At the a mean-field microkinetic model on optB88-vdW//rev-vdW-DF2 (worse than guessing on published processes) level, thermal ALD of Ru on Ru(0001) from Ru(EtCp)(dmpd), then O2, then H2 (doses: 10 Pa for 2 s then 100 Pa for 10 s then 100 Pa for 10 s, with 5 s purges, dmpd: 2,4-dimethylpentadienyl) (remark: this model missed its lab check; the model has no sink for the precursor's carbon, so any that stays limits growth; no growth of Ru; that may be false, as this functional puts deposition too far uphill) shows a net Ru GPC at 200 °C of 0.046 atoms/nm².